Calculated properties

| Formula | Space group | Case | Theory | Remark | Result | experiment |
|---|---|---|---|---|---|---|
| (110)-oriented Ti2Ag3 surface | P4/nmm | 7.1-Å-thick slab | PBEsol | - | density of states within about 0.2 eV of the Fermi level 0.934 states/eV per atom; spin polarisation near the Fermi level 21.65 %; largest spin moment on one atom 0.731 μB | - |
| (100)-oriented Ca2Rh2Sb surface | C2/c | 19.2-Å-thick slab | PBEsol | - | work function 3.38 eV | - |
| Ag5In | R32 | - | SevenNet-l3i5 (machine-learned potential) | - | volume 18.7 Å³ per atom | - |
| ZnP2 | Pna21 | - | PBEsol | without LO-TO splitting | top optical phonon 469 cm⁻¹ | - |
| (001)-oriented Ba2CoN2 surface | I4/mmm | 12.7-Å-thick slab | SevenNet-0 (machine-learned potential) | - | surface energy 0.18 J/m² | - |
| RaCa2Sb2 | P-3m1 | - | SCAN | - | hole mass (harmonic mean over directions) 0.545 m_e | - |
| NpH2 | Fm-3m | - | rVV10 | not the ground state | density of states within about 0.2 eV of the Fermi level 0.961 states/eV per atom; mean Fermi velocity 1.727 10⁵ m/s; spin polarisation near the Fermi level 60.52 %; largest spin moment on one atom 2.886 μB | - |
| Zr4FeGa | P4/mcc | - | HSE06 | - | density of states within about 0.4 eV of the Fermi level 0.805 states/eV per atom | - |
| (100)-oriented Ru2Rh3Pt4 surface | C2/m | 10.9-Å-thick slab | optB88-vdW | - | work function 5.01 eV | - |
| (10-10)-oriented Rh5Co surface | P-3m1 | 4.6-Å-thick slab | PBEsol | - | work function 5.02 eV | - |
| MgAgAs-type TiPtGe | - | point defect Na_Ge, sublattice concentration 1/8 | PET-OMat-S (machine-learned potential) | - | substitution energy 3.40 eV | - |
| Al5PSb4 | Imm2 | - | PET-MAD-S 1.6 (machine-learned potential) | - | bulk modulus 55 GPa | - |
| TaCuZn2 | - | (110) surface slab, roughly 8 Å in thickness, outermost Cu sites occupied by Co | WC | - | net moment 0.15 μB per atom | - |
| (010)-oriented W2B3 surface | Imm2 | 12.3-Å-thick slab | r2SCAN | - | density of states within about 0.2 eV of the Fermi level 0.360 states/eV per atom | - |
| Zr6Ru2Li3Zn | I4mm | - | PET-OMAD-S (machine-learned potential) | - | energy of formation -0.10 eV per atom | - |
| Hf5C3Sn2 | C2/m | neutral point defect V_Hf (site 3 of 3), 30 atoms/cell | PBEsol | - | density of states within about 0.4 eV of the Fermi level 0.308 states/eV per atom | - |
| Pb5SSe3Te | I4mm | - | HSE06 | - | calculated widest gap near the Fermi level 0.925 eV; calculated gap between filled and empty levels 0.925 eV | - |
| TiPt5 | Cmmm | - | r²SCAN+SOC | - | volume 15.1 Å³ per atom | - |
| CoAu2CuSn4 | P3m1 | - | PBEsol | without LO-TO splitting | top optical phonon 244 cm⁻¹ | - |
| (110)-oriented Zr3ZnIn2 surface | P4/mmm | 8.7-Å-thick slab | HISS | doubtful: it includes the strain energy of another functional's geometry | surface energy 1.58 J/m² | - |
| Ag2NiO2 | R-3m | - | PBEsol+DMFT | doubtful: the run may have ended in a false, metastable or unconverged electronic or spin state | largest lasting moment of a d shell in the paramagnet 0.932 μB; largest instantaneous moment of a d shell 1.456 μB | - |
| (100)-oriented TlCuF3 surface | I4/mcm | 8.9-Å-thick slab | HSE12s | - | density of states within about 0.2 eV of the Fermi level 0.189 states/eV per atom | - |
| (110)-oriented Sr2Pd2Zn3 surface | C2/m | 11.4-Å-thick slab | r2SCAN | - | surface energy 1.01 J/m² | - |
| YBO2Se | Cmc21 | (100) surface, 5.6 Å film | LDA | - | ionization potential 5.42 eV | - |
| (110)-oriented Rb3CoH6 surface | Fm-3m | 11.9-Å-thick slab | HSE06 | - | electron affinity 1.29 eV | - |
| (11-20)-oriented Co2NiAl surface | R3m | 3.8-Å-thick slab | r2SCAN | doubtful | surface energy 2.11 J/m² | - |
| Sc3HfZr2Ru3Ir3 | Imm2 | - | PBEsol | - | bulk modulus 194 GPa | - |
| LiNbO2 | P6_3/mmc | - | r²SCAN0 | - | calculated widest gap near the Fermi level 3.167 eV; calculated gap between filled and empty levels 3.167 eV | - |
| Ba2Y2Te3SeH2 | Fmmm | - | r2SCAN | - | mean electron mass 0.44 electron masses | - |
| Ba2AgHg3Ga6 | P-6m2 | - | PBEsol | doubtful | energy of mixing from BaAg2Ga3 and BaHg2Ga3 in the P6/mmm structure -3.782 meV/atom | - |
| cubic Hf3N4 | - | point defect Pd_Hf, 4.17% Pd substitution | HSE06 | doubtful: the moment doesn't fit the electron count, so bands are partly filled on this k-mesh | calculated widest gap near the Fermi level 0.594 eV; calculated gap between filled and empty levels 0.000 eV; net spin moment of the cell 1.244 μB; largest spin moment on one atom 0.459 μB | undoped Hf3N4 (cubic Th3P4 type, I-43d): band gap = 1.8 eV (nearly direct; spectroscopy combined with theory, soft X-ray spectroscopy) |
| K2Li2SSe | P4mm | neutral point defect V_Li, 24 atoms/cell | HSE06 | - | calculated widest gap near the Fermi level 3.349 eV; calculated gap between filled and empty levels 0.128 eV; net spin moment of the cell 1 μB; largest spin moment on one atom 0.268 μB | - |